Calculated properties

| Formula | Space group | Case | Theory | Result | observed |
|---|---|---|---|---|---|
| MgB7 | Imma | - | r2SCAN+rVV10 | ρ 2.64 g/cm³; decomposition energy (negative if stable) -32 meV per atom; cohesive energy of the solid 5.90 eV per atom | density 2.59 g/cm³ (MgAlB14 type, powder) |
| Tc3Ni | P63/mmc | - | r2SCAN | ρ 11.11 g/cm³; cohesive energy of the solid 5.98 eV per atom; DOS at E_F 0.52 per eV per atom | - |
| BaPtTl2 | R-3m | - | r2SCAN+rVV10 | ρ 10.64 g/cm³; cohesive energy of the solid 3.65 eV per atom; DOS at E_F 0.925 per eV per atom | - |
| Na4Fe2SiAs4 | I-42m | - | r2SCAN | ρ 3.80 g/cm³; decomposition energy (negative if stable) 135 meV per atom; cohesive energy of the solid 3.02 eV per atom | - |
| Ti9Sn2B4S5 | P3m1, No. 156 | without spin polarization | PBE | ρ 5.23 g/cm³; cohesive energy of the solid 5.82 eV per atom; DOS at E_F 0.30 per eV per atom | - |
| Ni2TeI | P4mm, No. 99 | - | r2SCAN | ρ 6.49 g/cm³; decomposition energy (negative if stable) 155 meV per atom; cohesive energy of the solid 3.28 eV per atom; DOS at E_F 0.37 per eV per atom | - |
| TlHgOF | P2_1/m, No. 11 | - | r2SCAN+rVV10 | ρ 9.76 g/cm³; decomposition energy (negative if stable) 67 meV per atom; cohesive energy of the solid 2.81 eV per atom | - |
| LaAc3Fe4O12 | Pm | - | r2SCAN+U | ρ 8.15 g/cm³; decomposition energy (negative if stable) 3 meV per atom | - |
| NaFeAs | P4/nmm | - | PBEsol | ρ 4.96 g/cm³; DOS at E_F 0.23 per eV per atom | - |
| RbSiBO4 | F-43m, No. 216 | - | PBE | ρ 3.37 g/cm³; decomposition energy (negative if stable) 72 meV per atom; cohesive energy of the solid 5.87 eV per atom | - |
| molybdic oxide (MoO3) | P1, No. 1 | - | r2SCAN+rVV10 | ρ 4.67 g/cm³; decomposition energy (negative if stable) 38 meV per atom; cohesive energy of the solid 5.69 eV per atom | MoO3 (molybdite, Pnma): density 4.71 g/cm³ (299 K, X-ray density); MoO3 (orthorhombic, Pnma): cohesive energy 5.535 eV per atom (atomization energy at 0 K) |
| Cu2BeAl2S5 | C222, No. 21 | - | PBE | ρ 3.26 g/cm³; decomposition energy (negative if stable) 27 meV per atom; cohesive energy of the solid 4.13 eV per atom | - |
| Li2Mn3CuP3 | P4/nmm | - | r2SCAN | ρ 4.01 g/cm³; decomposition energy (negative if stable) 9 meV per atom; cohesive energy of the solid 3.61 eV per atom | - |
| KLaCu2As2 | P-3m1, No. 164 | - | r2SCAN | ρ 5.43 g/cm³; decomposition energy (negative if stable) -10 meV per atom; cohesive energy of the solid 3.87 eV per atom; DOS at E_F 0.12 per eV per atom | - |
| Tl2SiAs2 | Ibam, No. 72 | - | r2SCAN+rVV10 | ρ 7.25 g/cm³; cohesive energy of the solid 3.14 eV per atom; DOS at E_F 0.164 per eV per atom | - |
| Ac2NiO4 | I4/mmm, No. 139 | - | r2SCAN+U | ρ 9.38 g/cm³; decomposition energy (negative if stable) -21 meV per atom | - |
| lanthanum monosilicide (LaSi) | Cmcm, No. 63 | - | r2SCAN | ρ 5.37 g/cm³; decomposition energy (negative if stable) -33 meV per atom; cohesive energy of the solid 5.11 eV per atom; DOS at E_F 0.75 per eV per atom | LaSi (Pnma): density 5.43 g/cm³ (X-ray) |
| Na4Mn4P3N | C2/m, No. 12 | - | r2SCAN | ρ 3.22 g/cm³; decomposition energy (negative if stable) 43 meV per atom; cohesive energy of the solid 3.28 eV per atom | - |
| Mn3SbO6 | R3, No. 146 | - | r2SCAN+U | ρ 5.55 g/cm³; decomposition energy (negative if stable) 13 meV per atom; DOS at E_F 0.22 per eV per atom | - |
| ScAlCO | R-3m, No. 166 | - | r2SCAN+D4 | ρ 3.60 g/cm³; decomposition energy (negative if stable) 15 meV per atom | - |
| VHPO4 | Cmc2_1, No. 36 | - | r2SCAN+U | ρ 3.45 g/cm³ | - |
| Ag5Fe3Al2S10 | Pm | - | r2SCAN+rVV10 | ρ 4.34 g/cm³; decomposition energy (negative if stable) 27 meV per atom; cohesive energy of the solid 4.03 eV per atom | - |
| Fe3Ni4Sb4 | I-42m | - | r2SCAN | ρ 7.60 g/cm³; decomposition energy (negative if stable) 98 meV per atom; cohesive energy of the solid 3.98 eV per atom; DOS at E_F 0.28 per eV per atom | - |
| RbKAu2Te2 | Pmma | - | r2SCAN+rVV10 | ρ 6.27 g/cm³; decomposition energy (negative if stable) 7 meV per atom | - |
| 6H-rubidium manganese trichloride | - | - | r2SCAN+U+rVV10 | ρ 3.16 g/cm³; decomposition energy (negative if stable) -9 meV per atom | density 3.107 g/cm³ (hexagonal, hexagonal BaTiO3 type, X-ray density) |
| CoPS | Pca21 | - | r2SCAN | ρ 5.13 g/cm³; decomposition energy (negative if stable) -90 meV per atom; cohesive energy of the solid 4.30 eV per atom | CoPS (pyrite-type derivative, tetragonal): density 5.08 g/cm³ (298 K, X-ray density) |
| Ba2CdPb | Fm-3m | - | r2SCAN+rVV10 | ρ 6.55 g/cm³; decomposition energy (negative if stable) 7 meV per atom; cohesive energy of the solid 2.83 eV per atom; DOS at E_F 0.11 per eV per atom | - |
| LiFeF4 | P21212 | - | r2SCAN+U | ρ 3.54 g/cm³; decomposition energy (negative if stable) 2 meV per atom | - |
| ScNiP | P63/mmc | - | LDA | ρ 5.33 g/cm³; DOS at E_F 0.47 per eV per atom | - |
| YThPt2 | Amm2, No. 38 | - | r2SCAN | ρ 12.67 g/cm³; decomposition energy (negative if stable) 5 meV per atom; cohesive energy of the solid 6.71 eV per atom; DOS at E_F 0.82 per eV per atom | - |
| CaLaNiN2 | Cmcm | - | r2SCAN | ρ 5.14 g/cm³; decomposition energy (negative if stable) 127 meV per atom; cohesive energy of the solid 4.99 eV per atom; DOS at E_F 0.32 per eV per atom | - |
| Cs2AuTaS4 | C2, No. 5 | - | r2SCAN+rVV10 | ρ 5.09 g/cm³; cohesive energy of the solid 4.44 eV per atom | - |